DFT results

With RPBE//rev-vdW-DF2, we obtain for the decomposition of adsorbed SiHN(C(CH3)(NCH3))(CH3) to adsorbed N,N'-dimethylacetamidinate and adsorbed SiH over Ru(0001) (Me-amd: N,N'-dimethylacetamidinate) an activation barrier from the adsorbed reactant of 0.08 eV. Calculations on the carbon-depositing step CCHCHC* → CHCHC* + C* on the (321) face of molybdenum with rev-vdW-DF2 (remark: this method missed its lab check) yield an activation barrier from the adsorbed reactant of 0.83 eV. With optB88-vdW//rev-vdW-DF2, we obtain for the reaction CH2CH(CH2)O* → CH2CHCH2* + O* on Ir(211) (remark: the same calculation in rev-vdW-DF2 missed its lab check) an activation barrier from the adsorbed reactant of 0.69 eV. Calculations on *CH2CHCH2 → *CH2CHCH + *H on the Ni/Si-terminated NiSi(111) facet with RPBE//rev-vdW-DF2 (remark: the barrier may be too low, as DFT didn't follow the whole path) yield an activation barrier from the adsorbed reactant of 1.39 eV. Calculations on the reaction AlH(Me-amd)* → AlH* + Me-amd* on Al-terminated θ-CuAl2(001) (Me-amd: N,N'-dimethylacetamidinate) with r2SCAN+rVV10//rev-vdW-DF2 (remark: the same calculation in rev-vdW-DF2 missed its lab check) yield an activation barrier from the adsorbed reactant of 0.54 eV. Calculations on the reaction Ti(N(CH3)2)3(Cp)* → Ti(cyclo[CCHCHCHCH])(N(CH3)2)3* + H* on Si-terminated TiSi(210) (axes b < c < a) with optB88-vdW//rev-vdW-DF2 (remark: the same calculation in rev-vdW-DF2 missed its lab check; the barrier may be too low, as DFT didn't follow the whole path) yield an activation barrier from the adsorbed reactant of 0.58 eV and an energy of the transition state relative to the gas-phase reactant of -0.76 eV. With optB88-vdW//rev-vdW-DF2, we obtain for the ligand-loss step Al(N(CH3)2)3Br(ad) → Al(N(CH3)2)2Br(ad) + N(CH3)2(ad) on the Al/Sc-terminated Al3Sc(111) slab (remark: the same calculation in rev-vdW-DF2 missed its lab check) an activation barrier from the adsorbed reactant of 0.73 eV. Calculations on the reaction Al(CH3)Br* → Al(CH3)* + Br* on Al-terminated Al3Ti(110) with rev-vdW-DF2 (remark: this method missed its lab check; the top lies below the separated reactants or products) yield an activation barrier from the adsorbed reactant of 0.14 eV. With r2SCAN+rVV10//rev-vdW-DF2, we obtain for *MoOCl2 → *MoCl2 + *O on Mo3Si(110) (Si-terminated) (remark: the same calculation in rev-vdW-DF2 missed its lab check) an activation barrier from the adsorbed reactant of 0.35 eV. Calculations on the dissociation of adsorbed HCHO into adsorbed HCO and H on Mo/Si-terminated tetragonal MoSi2(110) with optB88-vdW//rev-vdW-DF2 (remark: the same calculation in rev-vdW-DF2 missed its lab check) yield an activation barrier from the adsorbed reactant of 0.58 eV and an energy of the transition state relative to the gas-phase reactant of -1.32 eV. Calculations on the CHOH* → HCO* + H* step on the Si-terminated RhSi(011) slab (MnP prototype, axes b < a < c) with rev-vdW-DF2 (remark: this method missed its lab check) yield an activation barrier from the adsorbed reactant of 0.46 eV. Calculations on the reaction BH2Cl* → BHCl* + H* on Cu(111) with rev-vdW-DF2 (remark: this method missed its lab check) yield an activation barrier from the adsorbed reactant of 0.56 eV and an energy of the transition state relative to the gas-phase reactant of -0.45 eV. Calculations on *AlHI → *AlI + *H on the Al/Ni-terminated NiAl(110) facet with RPBE//rev-vdW-DF2 yield an activation barrier from the adsorbed reactant of 0.08 eV. Calculations on the reaction CH2CH2I* → C2H4* + I* on Ni(111) with rev-vdW-DF2 (remark: this method missed its lab check; the saddle is mainly another motion than the bond's breaking) yield an activation barrier from the adsorbed reactant of 0.09 eV. With RPBE//rev-vdW-DF2, we obtain for the reaction Al(EtCp)(CH3)2* → Al(EtCp)(CH3)* + CH3* on Al/Ir-terminated IrAl(110) an activation barrier from the adsorbed reactant of 0.31 eV and an energy of the transition state relative to the gas-phase reactant of -0.69 eV. With rev-vdW-DF2, we obtain for H transfer from adsorbed HN(CH3)2 to the Si/Ti-terminated C54-TiSi2(131) surface (unit cell with a < b < c) to give N(CH3)2* and H* (remark: this method missed its lab check) an activation barrier from the adsorbed reactant of 0.91 eV and an energy of the transition state relative to the gas-phase reactant of -0.78 eV. With RPBE//rev-vdW-DF2, we obtain for Al–F scission (Al(N(CH3)2)F2* → Al(N(CH3)2)F* + F*) on the Al termination of γ-TiAl(110) an activation barrier from the adsorbed reactant of 0.63 eV and an energy of the transition state relative to the gas-phase reactant of -0.98 eV. With r2SCAN+rVV10//rev-vdW-DF2, we obtain for N–O bond scission of NO* to N* + O* over the Al termination of Al3Ta(110) (remark: the same calculation in rev-vdW-DF2 missed its lab check) an activation barrier from the adsorbed reactant of 0.33 eV. Calculations on B–C bond cleavage (BC* → B* + C*) on the (111) face of Rh with RPBE//rev-vdW-DF2 yield an activation barrier from the adsorbed reactant of 0.87 eV. Calculations on *CH2NH → *CHNH + *H on CoSi2(111) (Si-terminated) with rev-vdW-DF2 (remark: this method missed its lab check) yield an activation barrier from the adsorbed reactant of 0.97 eV and an energy of the transition state relative to the gas-phase reactant of -0.66 eV. Calculations on bond cleavage in HCO* yielding CH* and O* on the Mo/N-terminated (001) facet of β-phase Mo2N with rev-vdW-DF2 (remark: this method missed its lab check) yield an activation barrier from the adsorbed reactant of 1.20 eV. Calculations on the decomposition of surface-bound CH3N(CH3)CH2CN(CH3)CH3 to surface-bound CH3N(CH2)CH2CN(CH3)CH3 and hydrogen adatom on Co(0001) with r2SCAN+rVV10//rev-vdW-DF2 (remark: the same calculation in rev-vdW-DF2 missed its lab check) yield an activation barrier from the adsorbed reactant of 0.87 eV. Calculations on Ti(NH2)(HF)F2* → Ti(NH2)F2* + HF* on N/Ti-terminated TiN(100) with rev-vdW-DF2 (remark: this method missed its lab check; freeing the products takes more than this barrier; a reactant or product has no intact minimum) yield an activation barrier from the adsorbed reactant of 0.30 eV. Calculations on the surface reaction CH3CH2CH3(a) → CH3CH2CH2(a) + H(a) on the Si termination of HfSi(210) (unit cell axes b < c < a) with r2SCAN+rVV10//rev-vdW-DF2 (remark: the same calculation in rev-vdW-DF2 missed its lab check) yield an activation barrier from the adsorbed reactant of 1.13 eV and an energy of the transition state relative to the gas-phase reactant of 0.58 eV.